Within r2SCAN, substitutional nitrogen (N_O) near the interface in an amorphous SiO2-on-InGaZnO4 stack, both layers amorphous (1.3 Å into the amorphous InGaZnO4 from interface 1, at a site bonded to 1 Ga + 2 In) (remark: one site in one model; a metastable level in HSE06; the glass itself may hold the carrier; includes a wider rearrangement of the stack; a lower state of another sort isn't counted; not converged with the cell's size; an unsure charge correction; the same calculation in HSE06 missed its lab check) is found to have a (+5/+4) charge transition level above the VBM of amorphous InGaZnO4 of 0.92 eV.
Within HISS, nitrogen substituting for oxygen together with added hydrogen near the amorphous Al2O3/amorphous InGaZnO4 interface (6.5 Å into the amorphous InGaZnO4 from interface 1) (remark: one site in one model; a metastable level in HSE06; the passivant doesn't stay bonded at the defect; includes a wider rearrangement of the stack; an unsure charge correction; the same calculation in HSE06 missed its lab check) is found to have a (+4/+3) charge transition level above the VBM of amorphous InGaZnO4 of 2.39 eV.